Computed values

cubic IrCaP (space group P2$_{1}$3) was studied in r²SCAN, where its absorption cross section per unit volume of a small sphere in water from 400 to 700 nm equals 15 μm²/μm³ and its absorption cross section per unit volume of a small sphere in water from 700 to 1350 nm equals 5.9 μm²/μm³.
Within r²SCAN, tetragonal Au$_{3}$Pd$_{4}$Sc (space group I4/mmm) is found to have a NN Pd–Au separation of 2.79 angstrom and a NN Sc–Pd separation of 2.79 angstrom.
FeTiTe3 (space group P21/m) was studied in r²SCAN+rVV10, where its NN Fe–Te separation equals 2.54 angstrom and its NN Ti–Te separation equals 2.73 angstrom.
Within r²SCAN, monoclinic Sc$_{6}$GeTe$_{3}$S$_{2}$ (space group C2/m) is found to have an absorption cross section per unit volume of a small sphere in water from 400 to 700 nm of 17 μm²/μm³ and an absorption cross section per unit volume of a small sphere in water from 700 to 1350 nm of 10 μm²/μm³.
Within r²SCAN, α-ZnLi$_{2}$GeS$_{4}$ is found to have a NN Ge–S separation of 2.21 angstrom, a NN Zn–S separation of 2.32 angstrom and a NN Li–S separation of 2.39 angstrom.
Within r²SCAN, rhombohedral Sc$_{3}$S$_{2}$ (space group R$\bar{3}$m) is found to have an interband contribution to ε$_{2}$ at 0.5 eV of 48, an interband contribution to ε$_{2}$ at 0.75 eV of 38, an interband contribution to ε$_{2}$ at 1 eV of 38, an interband contribution to ε$_{2}$ at 1.25 eV of 24, an interband contribution to ε$_{2}$ at 1.5 eV of 17 and an interband contribution to ε$_{2}$ at 2 eV of 9.6.
Ca3Ag7Al2 (space group R-3m) was studied in r²SCAN, where its mean Bader basin volume V$_{Bader}$ of Ca equals 15.2 Å3, its mean Bader basin volume V$_{Bader}$ of Ag equals 25.1 Å3 and its mean Bader basin volume V$_{Bader}$ of Al equals 13.9 Å3.
SrP3N6H (space group P21/c) was studied in r²SCAN, where its electric field gradient V$_{zz}$ at Sr equals 5.68 ×10²¹ V/m², its Sr-site field-gradient asymmetry parameter equals 0.42, its modulus of the strontium nuclear quadrupole coupling e²Qq/h equals 41.9 MHz, its position of the highest-frequency peak in the strontium NQR spectrum equals 6.88 MHz, its electric field gradient V$_{zz}$ at H equals 3.12 ×10²¹ V/m² and its H-site field-gradient asymmetry parameter equals 0.18.